[r2SCAN, with the LDA for the positron] Na3LiMo6Se8 (P-1, no. 2): positron lifetime in the perfect crystal = 222 ps
[r2SCAN, with the LDA for the positron] Ca3MgAl8 (P-4m2, no. 115): positron lifetime in the perfect crystal = 196 ps